Computed values

Au₄PbGeP₄ (Amm2) / GGA-PBE / D(E_F): 0.327 states/eV per atom
WSeTe (P3m1), at a pressure of 2 GPa / GGA-PBE / D(E_F): 0.310 states/eV per atom / average Fermi velocity: 3.654 10⁵ m/s